{"compound": "SnTi2HfS8", "space_group": "C2/m", "system": "antimony dopant on a sulfur site (next to 1 Hf and 2 Ti), 1 in every 32 substituted", "method": "DFT (r2SCAN)", "density of states within about 0.4 eV of the Fermi level [states/eV per atom]": 0.291}
{"compound": "1T-TiS2", "system": "barium dopant on a titanium site, dopant: Ba, 25%", "method": "rVV10", "density of states within about 0.4 eV of the Fermi level [states/eV per atom]": 0.229}
{"compound": "Cu3VZr2", "space_group": "R-3m", "method": "hybrid DFT (HSE06)", "density of states within about 0.4 eV of the Fermi level [states/eV per atom]": 0.657, "spin polarisation near the Fermi level [%]": -25.37, "shear modulus (Hill average) [GPa]": 31.20, "Young's modulus (Hill average) [GPa]": 85.16, "elastic constant C11 [GPa]": 140.3, "elastic constant C12 [GPa]": 104.0}
{"compound": "GeSb3Se6", "space_group": "P1", "method": "r2SCAN+D3(BJ)", "density of states within about 0.4 eV of the Fermi level [states/eV per atom]": 0.351}